in-plane migration of the substitutional Mo plus Al-site vacancy pair along the Σ3 (112)[1-10] symmetric tilt boundary of IrAl with the CsCl structure; RPBE (remark: not checked against measurements; not relaxed in its magnetic state); E_seg relative to the same defect in bulk IrAl (negative = bound) -0.62 eV